Calculated properties

Calculations on Ca₃UN₄ (calcium uranium nitride) (space group P2/c, No. 13) with r2SCAN with spin–orbit coupling yield an energy separation of the spin-split valence bands of 0.00 meV, a valence-band spin-splitting strength αv of 0.00 eV Å, a conduction band spin-splitting energy of 0.00 meV and a conduction-band spin-splitting constant α of 0.00 eV Å. With r2SCAN meta-GGA, we obtain for the Au-Sn compound Au₃Sn₂ (space group Fdd2, No. 43) a theoretical electronic band gap of 0.00 eV. Calculations on the Ca-Y-Pd compound CaY₂Pd₂ (space group P4/mbm, No. 127) with r2SCAN meta-GGA yield an absorption cross section per unit volume of a small sphere in water from 400 to 700 nm of 28 μm²/μm³ and an absorption cross section per unit volume of a small sphere in water from 700 to 1350 nm of 6.0 μm²/μm³. With r2SCAN meta-GGA, we obtain for the Hf-Zr-Au compound HfZrAu₂ (space group P4mm, No. 99) a G-modulus of 63.9 GPa, an E of 167 GPa, a ν of 0.31, a ρ of 14.1 g/cc, a K of 144 GPa and a universal anisotropic index of 0.60.